r2SCAN predicts that SnSr3SeS3 [Cm] has a magnetic moment of 0.00 Bohr magnetons per atom.
r2SCAN predicts that Na2Zr9C6O6 [C2/m] has a V/N of 13.4 Å3/atom.
r2SCAN gives the (10-10) surface of LiPd2Al3 [P-3m1] a surface energy γ of 1.27 J m-2.
r2SCAN predicts that BiAgOTe [P4/nmm] has a r2SCAN high-frequency relative permittivity of 14.23.
r2SCAN+U gives (H3O)PbFe5(HSO4)6(SO4)6 [P1] (remark: the magnetic order is undecided) a maximum local magnetic moment of 4.06 Bohr magnetons, a magnetization of 0.06 T and an E(lowest non-FM order) − E(FM) of -4 meV per magnetic atom.
r2SCAN gives a neutral vacant iron site (Va_Fe) in Fe2SrGe2 [C2/m] (Fe-rich) a defect formation enthalpy ΔHf of 0.88 eV.
r2SCAN predicts that Ba8Sr7Ca8EuMo8O48 [P1] has a V/N of 14.3 Å3/atom.
r2SCAN gives InTa3 [P4/nmm] a V/N of 19.3 Å3/atom.
PBEsol gives a (11-22)-oriented surface of nickeline (nickel arsenide) [P6_3/mmc] (no spin) a surface energy γ of 1.03 J m-2.
r2SCAN+rVV10 gives ScLiS2 [R-3m] a formation energy from the elements of -2.04 eV atom⁻¹.
r2SCAN predicts that NiScB3(0001) [P-6m2] (remark: on the second side of (0001), next to Ni) has a H2O dissociation barrier relative to the adsorbed molecule at the r2SCAN level of 0.43 eV, an ETS(H2O dissociation, r²SCAN) of -0.3 eV and a H2O dissociated-state energy with the fragments next to each other (r2SCAN meta-GGA) of -1.74 eV.
r2SCAN gives Sn4RhSm4(1 0 0) [C2/m] a surface energy γ of 1.02 J m-2.
HSE06 gives NbHf6GdO16 [P1] a calculated energy band gap of 4.60 eV.
r2SCAN+rVV10 gives the (010) surface of Zn3IO5F3 [Cmmm] an ionisation energy I at the semilocal level of 8.20 eV and a semi-local DFT electron affinity (EA) of 6.89 eV.
RPBE gives GaCu3Mg2(10-11) [R-3m] (remark: on the Mg side of (10−11), nearest to Cu and Mg) a RPBE activation energy for CO2 dissociation from the gas phase of 0.13 eV, a RPBE energy barrier for CO2 dissociation from the molecularly adsorbed state of 0.86 eV, a DFT-RPBE transition state energy for dissociative chemisorption of CO2 of 0.13 eV and a RPBE energy of CO2 fragments coadsorbed on neighboring sites of -0.23 eV.
r2SCAN predicts that Mg31Zn8RuO40 [P4/m] has a V/N of 9.4 Å3/atom.
r2SCAN predicts that MoVC [Pca2_1] has a density of 7.59 g/cm^3, a crystal binding energy relative to isolated atoms of 6.36 eV atom⁻¹ and a density of states at the Fermi level of 0.521 per eV per atom.
r2SCAN predicts that Ru3La2Ge5 [Ibam] has a calculated energy band gap of 0.00 eV.
r2SCAN+rVV10 predicts that SnAgCaKO4(1 0 1) [P2_1/c] has an E_vac − E_VBM of 4.46 eV.
r2SCAN+rVV10 predicts that LuDyCs2Se2S2 [Pm] has a V/N of 29.5 Å3/atom.
r2SCAN+rVV10 gives Ta5O8 [P4/m] a formation energy from the elements of -2.66 eV atom⁻¹.
r2SCAN predicts that Ti23CrO48 [Cm] (remark: the magnetic order is undecided) has a magnetic moment of 0.03 Bohr magnetons per atom.
r2SCAN+rVV10 predicts that a neutral vacant copper site (Va_Cu) in CuPdSc2 [Fm-3m] (Cu-rich) has a defect formation enthalpy ΔHf of 0.95 eV.
r2SCAN+rVV10 predicts that Pb2Ba3O3 [P4/nmm] has a V/N of 23.4 Å3/atom.
r2SCAN predicts that Ti2Mo2Tc2Al [R-3m] has a mean formation energy of a set of vacancies of 2.18 eV.
r2SCAN gives Hg6Zr6C5 [P-3m1] a V/N of 17.4 Å3/atom.
r2SCAN predicts that Li13Zn4N7 [R3m] has a V/N of 10.1 Å3/atom.
r2SCAN+rVV10 predicts that NaGe10MoTe8Se4(11-20) [P3m1] has a surface energy γ of 0.50 J m-2.
r2SCAN gives Al6Zn8Pd16NbLi [Fm-3m] a V/N of 14.2 Å3/atom.
r2SCAN+rVV10 gives BaTeSe3 [Pnma] a density of 5.57 g/cm^3, a formation energy with respect to competing phases of 94 meV atom⁻¹, a crystal binding energy relative to isolated atoms of 3.51 eV atom⁻¹ and a density of states at the Fermi level of 0.06 per eV per atom.
r2SCAN+U gives a (11-20)-oriented surface of Na2CrO4 (sodium chromate) [R-3] (no spin) a surface energy γ of 0.32 J m-2.
r2SCAN+rVV10 predicts that Sn3Ba(0001) [P6_3/mmc] has a work function φ of 3.57 eV.